Calculated properties

## ZnGeTeO6 (P42nm)
r2SCAN for the defects, against the other code's G0W0 band edges results
p-type pinning level above the G0W0 valence band edge: 2.11 eV
n-type Fermi-level limit below the G₀W₀ conduction band edge: -0.13 eV

## rutile tin dioxide
r2SCAN for the defects, against the other code's G0W0 band edges results
p-type pinning level above the G0W0 valence band edge: 1.01 eV
n-type Fermi-level limit below the G₀W₀ conduction band edge: -2.48 eV